- tetragonal Ca2NiO3Br (P4/nmm, tetragonal): r²SCAN+U+rVV10 dip position in the reflection spectrum 690 nm, reflectivity at the dip wavelength 9 %
- hexagonal Ti6Sn2Si (P-62m, hexagonal): r2SCAN dip position in the reflection spectrum 600 nm, reflectivity at the dip wavelength 43 %
- V2PdPt (Cmmm): r2SCAN dip position in the reflection spectrum 690 nm, reflectivity at the dip wavelength 55 %
- C15 LaPt2 (Fd-3m, cubic): r2SCAN dip position in the reflection spectrum 520 nm, reflectivity at the dip wavelength 50 %
- tetragonal HfPtAg (P4/nmm, tetragonal): r2SCAN dip position in the reflection spectrum 670 nm, reflectivity at the dip wavelength 40 %
- monoclinic TlSn2Br6 (C2/m, monoclinic): r²SCAN+rVV10 dip position in the reflection spectrum 480 nm, reflectivity at the dip wavelength 12 %
- rhombohedral IrPd3Al4 (R3, rhombohedral): r2SCAN dip position in the reflection spectrum 420 nm, reflectivity at the dip wavelength 40 %
- tetragonal SrScZn2 (P4/mmm, tetragonal): r2SCAN dip position in the reflection spectrum 510 nm, reflectivity at the dip wavelength 50 %
- ZrNbMo2 (P4/mmm): r2SCAN dip position in the reflection spectrum 510 nm, reflectivity at the dip wavelength 51 %
- rhombohedral Ta2PtC (R-3m, rhombohedral): r2SCAN dip position in the reflection spectrum 410 nm, reflectivity at the dip wavelength 45 %
- cubic Ti3PS3 (I4132, cubic): r2SCAN dip position in the reflection spectrum 430 nm, reflectivity at the dip wavelength 28 %
- tetragonal Pd2AuAl3 (P4/mmm, tetragonal): r2SCAN dip position in the reflection spectrum 690 nm, reflectivity at the dip wavelength 49 %